| compound | case | theory | remark | result |
|---|---|---|---|---|
| 2×1-reconstructed (100) face of silicon with one hydrogen atom chemisorbed on every dimer atom | band of the antisymmetric C-H stretch of CH3 bonded to N (the lower in wavenumber of 2 such; 5 modes per cell) at the reacting site after the step Si-H* + Hf(NEtMe)4 → Si-Hf(NEtMe)3* + HNEtMe, supercell cross-section 1.2 nm² | rev-vdW-DF2 | not checked against measurements; the product may have lower forms | out-of-plane IR intensity per cell 40 km/mol |
| hydroxylated α-Al2O3(0001), with 15.3 bridging OH per nm² | band of the O-H stretch of weakly hydrogen-bonded OH bonded to two Al (one mode per cell) at the reacting site after the step O-H* + O-HfCl3* → (O)2HfCl2* + HCl (earlier: HfCl4 binds at O-H and loses Cl as HCl), 1.4 nm² cell | DFT-PBEsol | not checked against measurements; the product may have lower forms; rough, from few k-points | absolute IR intensity A per cell (E ∥ surface, both directions summed) 270 km/mol |
| (0001) face of beta-Si3N4 carrying 6.0 NH2 sites and 6.0 NH sites per nm² | band of the Si-N stretch of NH2 bonded to Si (mixed with the motion of the slab's own bonds; one mode per cell) at the reacting site before the step Mo(CO)6 → Mo(CO)5* + CO, supercell cross-section 1.5 nm² | DFT-PBEsol | not checked against measurements | out-of-plane IR intensity per cell 5.6 km/mol |
| clean Ru(0001) | band of the symmetric N-H stretch of NH2 bonded to N and Ru (one mode per cell) at the reacting site after the step N2H4 → NHNH2* + H* (N2H4 dissociates at a bond to H), supercell cross-section 1.0 nm² | DFT-PBEsol | not checked against measurements; the product may have lower forms | out-of-plane IR intensity per cell 1.0 km/mol |
| SiO2 (amorphous, surface OH: 4.1 nm⁻²) | band of the Si-O stretch of OH bonded to Si (mixed with the motion of the slab's own bonds; the lower in wavenumber of 2 such; one mode per cell) at the reacting site before the step O-H* + O-Hf(C5H5)(NMe2)2* → (O)2Hf(C5H5)(NMe2)* + HNMe2 (earlier: HfCp(NMe2)3 binds at O-H and loses NMe2 as HNMe2), supercell cross-section 1.5 nm² | DFT-PBEsol | not checked against measurements; one small patch, and a learned potential made the glass | out-of-plane IR intensity per cell 1.6 km/mol |
| Ge(110) covered with hydrogen except at the reacting site | band of the bend of GeH bonded to three Ge (2 modes per cell) at the reacting site after the step SiH3* → SiH* + H2(g) (at two bonded surface atoms (Ge-SiH3 and Ge-H)), supercell cross-section 1.4 nm² | rev-vdW-DF2 | not checked against measurements; the product may have lower forms | out-of-plane IR intensity per cell 1.3 km/mol |
| hydroxylated monoclinic HfO2(-111) slab carrying 2.3 bridging and 2.3 terminal OH groups per square nanometer | band of the bend of OH bonded to Hf (one mode per cell) at the reacting site before the step O-H* + ZnEt2 → O-ZnEt* + C2H6, supercell cross-section 1.3 nm² | DFT-PBEsol | not checked against measurements | out-of-plane IR intensity per cell 19 km/mol |
| one-third dissociated H2S monolayer on zinc-blende ZnS(110) (one molecule per surface Zn, fragments SH and H) | band of the S-H stretch of SH2 bonded to Zn (the 5th highest in wavenumber of 6 such; one mode per cell), supercell cross-section 1.2 nm² | r2SCAN+rVV10 | not checked against measurements | out-of-plane IR intensity per cell 37 km/mol |